Computed values

HSE06 hybrid DFT predicts that Sr2AgSbO6 in I4/m has a calculated band-gap energy of 2.23 eV.
GGA-PBEsol gives a neutral Sn-on-Se antisite (site 1 of 2) in Sn5GeSe6 in C2/m (36-atom cell, from the pure elements) (remark: doubtful: the cell's symmetry or starting geometry may have kept it from a lower structure) an energy of formation of 1.66 eV.
v2-sregTM gives a neutral Mg vacancy in MgTiCu4 in F-43m (24-atom cell) an electronic DOS in a window of about ±0.4 eV centered on the Fermi energy of 0.706 states/eV per atom.
PET-OMat-S (machine-learned potential) gives Se substituting for P (site 2 of 2) in Al7P4As3 in C2 (1 in 8) a substitutional energy of 0.11 eV.
GGA-PBEsol predicts that triclinic AlInSe2 in P-1 has a calculated band-gap energy of 0.51 eV.
GGA-PBEsol gives the tetragonal AlAg(100) surface in P4/mmm (4.3 Å slab) a calculated band-gap energy of 0.00 eV.
HSE06 hybrid DFT gives orthorhombic Na3Ba2CaSb2Bi in Amm2 a ρ of 4.590 g/cm3, an average nearest-neighbor distance ⟨d_NN⟩ of 3.289 angstrom, a cell length a of 4.971 angstrom, a b-axis length of 14.29 angstrom, a unit cell dimension c of 8.518 angstrom and an average distance between Ba and its 15 nearest neighbours of 3.915 angstrom.
HSE06 hybrid DFT predicts that SrCaIn2Al2Te4Se4 in P2 has an enthalpy of formation of -1.07 eV/atom.
GGA-PBEsol predicts that C(i)^{0} in cubic BiCu7O12 in Im-3 (supercell size: 40 atoms) has an electronic DOS in a window of about ±0.4 eV centered on the Fermi energy of 0.432 states/eV per atom.
HSE06 hybrid DFT gives a slab cut parallel to the (110) plane of Pd2Pt4Nb (around 11 Å in thickness, indices relative to the ordered structure's axes, outermost Pd exchanged for Zn) a calculated band-gap energy of 0.00 eV.
r2SCAN meta-GGA gives Ga(Au)^{0} (10-fold site) in tetragonal Sn2GaAu7Sb2 in I4/mmm (supercell size: 24 atoms) an average outward breathing displacement of the defect's nearest neighbours of 0.013 angstrom and a maximum atomic displacement in the host lattice of 0.597 angstrom.
r2SCAN meta-GGA predicts that Mn(Fe)^{0} (site 4 of 4) in tetragonal Co2Fe9Mn in P4/mmm (pure-element reservoirs, 24-atom supercell) has an energy of formation of 0.53 eV.